Calculated properties

## HfTi4N5 in Immm
r2SCAN+rVV10 results
density of electronic states g(E) within roughly 0.2 eV on either side of the Fermi level: 0.384 states/eV per atom

## CoAg in P-6m2, (11-20) surface, 9.3 Å film
DFT-LDA results
density of electronic states g(E) within roughly 0.2 eV on either side of the Fermi level: 1.262 states/eV per atom
maximum atom-resolved spin moment: 1.748 μB

## NiHfGeSi in P2$_{1}$/m, (010) surface plane, 7.3 Å thick layer
GGA-PBE results
density of electronic states g(E) within roughly 0.2 eV on either side of the Fermi level: 0.710 states/eV per atom

## beta-FeB in Pnma, (001) surface, 5.9 Å film
GGA-PBEsol results
density of electronic states g(E) within roughly 0.2 eV on either side of the Fermi level: 0.606 states/eV per atom
DOS spin polarization near E$_{F}$: -50.19 %
maximum atom-resolved spin moment: 1.944 μB